First-principles data

1. clean (0001) face of α-phase Al₂O₃, band of the rock of CH3 bonded to Si (mixed with the Si-C stretch of CH3 bonded to Si; antisymmetric Si-C stretch of CH3 bonded to Si; the 4th highest in wavenumber of 4 such; 2 modes per cell) at the reacting site after the step SiMe3Cl → SiMe3* + Cl*, lateral cell size 1.4 nm²: r²SCAN+rVV10 (remark: such values missed their lab check in r2SCAN+rVV10; other bonds also changed, which the equation doesn't show; the product may have lower forms) harmonic wavenumber of the band's lowest mode 662 cm-1, harmonic wavenumber of the band's highest mode 680 cm-1
2. bare Al(111), band of the skeletal bend at C bonded to Mo and O (mixed with the skeletal bend at Mo bonded to three Al and five C; the highest in wavenumber of 4 such; 3 modes per cell) at the reacting site after the step Mo(CO)6 → Mo(CO)5* + CO*, 1.1 nm² cell: r²SCAN+rVV10 (remark: such values missed their lab check in r2SCAN+rVV10; the product may have lower forms) harmonic wavenumber of the band's lowest mode 574 cm-1, harmonic wavenumber of the band's highest mode 602 cm-1
3. bare Mo(110) surface, band of the antisymmetric deformation of CH3 bonded to C (the higher in wavenumber of 2 such; 2 modes per cell) at the reacting site after the step ZnEt2 → ZnEt* + Et*, lateral cell size 1.1 nm²: r²SCAN+rVV10 (remark: such values missed their lab check in r2SCAN+rVV10; the product may have lower forms) harmonic wavenumber of the band's lowest mode 1471 cm-1, harmonic wavenumber of the band's highest mode 1481 cm-1
4. amorphous InGaZnO4 with 6.9 OH per nm², band of the torsion of OH bonded to Ga (mixed with the skeletal bend at Si bonded to four O; Ga-O stretch of O bonded to Ga and Si; 2 modes per cell) at the reacting site after the step O-H* + Si(OEt)4 → O-Si(OEt)3* + EtOH, 1.2 nm² cell: r²SCAN+rVV10 (remark: such values missed their lab check in r2SCAN+rVV10; one small patch, and a learned potential made the glass; the product may have lower forms) harmonic wavenumber of the band's lowest mode 552 cm-1, harmonic wavenumber of the band's highest mode 575 cm-1, harmonic wavenumber (as seen by a field normal to the surface) 568 cm-1, harmonic wavenumber (as seen by a field parallel to the surface) 575 cm-1